r2SCAN+rVV10 gives Li₃Ge₂Cl₇ (space group P1̄) a calculated density of 2.60 g/cc, a signed distance to the hull of all other phases (positive above) of 51 meV atom⁻¹ and an E_coh of 3.34 eV per atom.
Experiment gives In2Se3 (phase not stated) a smallest direct gap of 1.42 eV (direct). HSE06 predicts that In₂Se₃ (space group P2₁/m) has a calculated minimum direct band gap of 1.68 eV.
PET-OMAD, anharmonic (SCPH), at 300 K (on a structure that the potential relaxed and DFT didn't) gives CaCsBr₃ (space group Pm3̄m) (temperature: 300) a MLIP-based SCPH volume V at T = 300 K of 36.74 Å³/atom.
vdW-DF3-opt2 predicts that LiNO₃·H₂O (space group Imm2) has an average volume per atom of 9.4 Å³/atom.
r2SCAN+rVV10 gives ScCsBrCl₂ (space group Cmcm) a formation energy per atom of -2.23 eV per atom.
Experimentally, PbI2 (P-3m1) has an electronic permittivity of 5.9 (2H, along c). r2SCAN predicts that 2H-PbI2 (space group P-3m1) has a r2SCAN-calculated ε_inf of 5.83.
r2SCAN predicts that CrHfB₄ (space group Cmmm) has a max. atomic moment of 1.20 Bohr magnetons, a volume magnetization μ0M of 0.00 T, an abs((N_↑ − N_↓)/(N_↑ + N_↓)) at EF of 0.0 % and an E(lowest non-FM order) − E(FM) of -15 meV per magnetic atom.
r2SCAN gives ZnNi₂Sc (space group Fm3̄m) a magnetic moment of 0.00 μ_B/atom.
r2SCAN predicts that HfGe₂ (space group Cmcm) has an electrical resistivity of a square nanowire 8 nm wide at 300 K (r2SCAN) of 38.4 μΩ cm.
r2SCAN gives K₂NbO₄H (space group Pc) a piezoelectric coefficient e33 along the direction of its maximum of 7.28 C m⁻², a maximum longitudinal piezoelectric coefficient d33 of 199.8 pC/N, a maximum piezoelectric voltage constant g33 of 91.7 mV m/N, a highest piezoelectric charge constant in shear of 271.7 pC/N, a hydrostatic piezoelectric strain constant of 49.3 pC/N and a maximum electromechanical coupling coefficient k_t² of 51.0 %.
r2SCAN gives LuRbCs₂F₆ (space group P2₁/c) a calculated density of 4.87 g/cc, a signed distance to the hull of all other phases (positive above) of -10 meV atom⁻¹ and an E_coh of 4.74 eV per atom.
r2SCAN+rVV10 predicts that In₂Cd₃Te₅Cl₂ (space group Pmma) has an average volume per atom of 33.4 Å³/atom.
r2SCAN+rVV10 predicts that LuIn5P6S24 (space group C2) (no spin) has a bulk modulus B of 27 GPa.
r2SCAN gives AgRhH₂ (space group R3̄m) a magnetic moment of 0.00 μ_B/atom.
r2SCAN gives HfNa₂F₆ (space group P3̄1m) (gap: own, wavelength: 589, thickness: 500) a 589 nm birefringence of 0.004 and an Abbe coefficient of 70.5.
the Bethe-Salpeter equation (on r2SCAN's bands, from G0W0's gap) gives S₂O₅ (space group P1̄) (gap: G0W0) a calculated lowest dipole-allowed excitonic transition energy (using the G_0W_0 gap) of 5.48 eV.